According to HSE06@PBE, InGa3P3Sb (P1) has a calculated bandgap energy of 1.11 eV.
At the DFT (PBEsol) level, a silver dopant on a magnesium site (AgMg) (next to 2 P and 2 Se) in Mg4P2Se (P4/mmm) (1 in 16) shows a mean density of states in a window of roughly ±0.4 eV centred on E_F of 0.405 states/eV per atom.
At the DFT-LDA level, a neutral Te vacancy (site 2 of 3) in Sb2Te3 (Pnma) (40-atom cell, Sb-rich) (remark: doubtful: it includes the strain energy of another functional's geometry) shows a defect formation enthalpy ΔH_f of 1.35 eV.
At the PBE+D3(BJ) level, an atomically thin sheet of AsSbI6 (R3) (2 layers) shows an electron affinity (EA) of 3.97 eV.
At the DFT (PBE) level, an atomically thin sheet of GeSb2STe3 (remark: doubtful) shows an electron affinity (EA) of 4.63 eV.
At the DFT (PBEsol) level, FePdSnPb3 (C2) shows an E_form of 0.02 eV atom⁻¹.
At the r2SCAN meta-GGA level, Ti2SiGe (P21/m) shows a mean density of states in a window of roughly ±0.4 eV centred on E_F of 0.417 states/eV per atom.
At the PET-MAD-S 1.6 (machine-learned potential) level, In2GaP2Sb (P3m1) shows an atomic volume of 26.8 Å³/atom.
At the SevenNet-l3i5 (machine-learned potential) level, In2Sc2GaAlN6 (Cm) shows a Hill shear modulus of 51.56 GPa, a Young's modulus (Voigt–Reuss–Hill average) of 137.8 GPa, a maximum zone-centre vibrational frequency of the computational cell of 682.1 cm-1 and an energy relative to the composition-weighted average of In2Ga3AlN6 and In2Sc3AlN6 in their Cm forms of 2.599 meV/atom.
At the DFT (PBE) level, the (100) face of TaAsP (C2/m) (4.0 Å film) (remark: doubtful: it includes the strain energy of another functional's geometry) shows a surface energy of 1.04 J m-2.
According to PBE+D3(BJ), an atomically thin sheet of LaZrBr2 (R3m) (3 layers) has a mean density of states in a window of roughly ±0.2 eV centred on E_F of 1.130 states/eV per atom.
At the DFT (PBE) level, the (11-20) face of WTi3C4 (R-3m) (7.6 Å film) (remark: doubtful: it includes the strain energy of another functional's geometry) shows a surface energy of 3.42 J m-2.
According to DFT-LDA, the (110) face of B2 YCu (9.7 Å film) has a work function Φ of 3.46 eV.
At the DFT (PBE) level, the (10-10) face of CuPt-type PtAg (5.7 Å film) shows an average nearest-neighbor distance ⟨d_NN⟩ of 2.743 Å, a vertical distance between the film's topmost and bottommost nuclei of 4.950 Å and a shortest interatomic distance d_min of 2.636 Å.
At the MACE-MPA-0 (machine-learned potential) level, MgZnCd2O4 (Amm2) shows a Hill shear modulus of 24.06 GPa, a Young's modulus (Voigt–Reuss–Hill average) of 66.62 GPa, a maximum zone-centre vibrational frequency of the computational cell of 543.5 cm-1, an energy relative to the composition-weighted average of MgZn3O4 and MgCd3O4 in their Amm2 forms of 0.089 meV/atom, a Voigt-Reuss-Hill Poisson ratio ν_VRH of 0.384 and a speed of sound (longitudinal, polycrystalline) of 4.988 km s⁻¹.
According to optB86b-vdW, the (11-20) face of CdSnTe2 (R-3m) (6.7 Å film) has a work function Φ of 4.76 eV.
At the DFT (PBEsol) level, a neutral tin vacancy (VSn) in SnSi3C4 (P-43m) (64-atom cell, from the pure elements) (remark: doubtful: it includes the strain energy of another functional's geometry) shows a defect formation enthalpy ΔH_f of 5.46 eV.
At the DFT (PBEsol) level, an atomically thin sheet of BiInBr6 (under +2.4% of biaxial strain in its plane) shows a calculated largest gap near E_F of 2.944 eV and a calculated highest occupied to lowest unoccupied eigenvalue gap of 2.944 eV.
At the DFT (PBEsol) level, the (10-10) face of ScAgGe (P-62m) (3.9 Å film) shows a work function Φ of 4.21 eV.
According to r2SCAN meta-GGA, the (100) surface of α-KHF2 (I4/mcm) (5.5 Å film) has an electron affinity (EA) of 0.96 eV.
At the DFT (PBEsol) level, the (11-20) surface of MgZnO2 (P3m1) (9.8 Å film) shows a valence band maximum below the vacuum level of 5.76 eV.
At the rVV10 level, an atomically thin sheet of Bi4Sb2STe8 (C2/m) (1 layer) shows an E_form of -0.13 eV atom⁻¹.
According to DFT (PBE), the (010) face of AlB2N3 (Cm) (4.0 Å film) has a calculated bandgap energy of 1.01 eV.
According to DFT (PBEsol), GeSi2N4 (Pm) has an a-axis lattice constant of 7.763 Å, a lattice parameter b of 2.965 Å and a lattice parameter c of 7.768 Å.
At the r2SCAN meta-GGA level, a neutral C vacancy (site 4 of 5) in SnSi4C5 (Cm) (30-atom cell) (remark: doubtful) shows a total magnetization of the cell of 2 μB.
According to DFT-LDA, Li3Al2GaO6 (C2/m) has a hole effective mass (harmonic mean over directions) of 1.294 m_e.
At the DFT-LDA level, an atomically thin sheet of 1T-hafnium disulphide (1 layer) shows a cleaving energy of 0.20 J m-2.
At the GW (G0W0 from PBE) level, Si (elemental silicon) shows a calculated bandgap energy of 1.04 eV. In the lab, it shows a band gap of 1.11 eV (cubic).
At the RPBE level, the (100) face of AgCuAs2S2 (Pmn21) (5.7 Å film) shows a calculated minimum direct band gap of 1.125 eV.
According to HSE06 hybrid DFT, zinc aluminate spinel has a calculated largest gap near E_F of 5.680 eV and a calculated highest occupied to lowest unoccupied eigenvalue gap of 5.680 eV.
According to r2SCAN meta-GGA, a boron dopant on a nitrogen site (BN) in Ti3CN2 (P-3m1) (5.56% B) has a mean density of states in a window of roughly ±0.4 eV centred on E_F of 0.334 states/eV per atom.
At the DFT (PBE) level, a neutral oxygen vacancy (VO) in ZrSiO (P4/nmm) (24-atom cell, from the pure elements) (remark: doubtful: it includes the strain energy of another functional's geometry) shows a defect formation enthalpy ΔH_f of 5.00 eV.